According to optB88-vdW, tetragonal MnNiN₂ in I-42d, #122 has a mean density of states in a window of roughly ±0.4 eV centred on E_F of 0.714 states/eV per atom.
At the DFT (r2SCAN) level, the (001) tetragonal SrPd₄Bi₂ surface in P4₂/mnm, #136 (10.9 Å slab) shows an average nearest-neighbor distance of 2.798 Å, a height difference between the highest and lowest nuclei in the film of 9.027 Å and a minimum interatomic distance of 2.650 Å.